First-principles data

Within r2SCAN+SOC, RbCrTe₂O₈ (space group P3̄) (remark: doubtful) is found to have a hole effective mass (harmonic mean over directions) of 8.707 mₑ.